Computed values

amorphous SiO2 with 4.1 OH per nm², O atom (in a molecule with no bond to the surface; bonded to C and Si; accepting an H bond from O; one of 2 alike) of intact adsorbed SiPh(OMe)3, coverage 0.69 per nm² by HSE06 ΔSCF on r2SCAN+rVV10 geometries (remark: its lab check passed, but had no case like this; one small patch, and a learned potential made the glass; the surface is metastable, as it has a lower form) -> core-level O 1s binding energy (from the vacuum level of the adsorbate-free surface, calibrated to one measured line) 538.19 eV, core-level O 1s binding-energy shift (relative to the substrate's own line) 0.02 eV
hydroxylated monoclinic HfO2(-111), with 2.3 terminal OH and 2.3 bridging OH per nm², surface O atom (bonded to Hf, and to Hf of the adsorbate; accepting an H bond from O; level with the adsorbate-free surface's top heavy atom) beside the adsorbed product of the step O-H* + Hf(OtBu)4 → O-Hf(OtBu)3* + tBuOH, coverage 0.76 per nm² by HSE06 ΔSCF on r2SCAN+rVV10 geometries (remark: its lab check passed, but had no case like this; the product may have lower forms) -> core-level O 1s binding energy (from the vacuum level of the adsorbate-free surface, calibrated to one measured line) 534.89 eV, core-level O 1s binding-energy shift (relative to the substrate's own line) -0.31 eV
amorphous Al2O3 with 7.2 F atoms/nm², O atom (bonded to C, and to Al of the surface) of intact adsorbed HCOOH, adsorbate coverage of 0.90 per nm² by r2SCAN ΔSCF on r2SCAN+rVV10 geometries (remark: its lab check passed, but had no case like this; one small patch, and a learned potential made the glass; the surface is metastable, as it has a lower form) -> core-level O 1s binding energy (from the vacuum level of the adsorbate-free surface, calibrated to one measured line) 540.49 eV, core-level O 1s binding-energy shift (relative to the substrate's own line) 2.77 eV, initial-state part of the O 1s shift (relative to the substrate's own line) 1.76 eV, final-state (screening) part of the O 1s shift (relative to the substrate's own line) 1.01 eV